According to MS-PBEl, ordered ZrTa₂MoSi₀.₅Ge₁.₅ [No. 5] (remark: doubtful: it includes the strain energy of another functional's geometry) has an enthalpy of mixing ΔH_mix from the Fmm2 end members ZrTa₂MoSi₂ and ZrTa₂MoGe₂ of -0.147 meV atom⁻¹.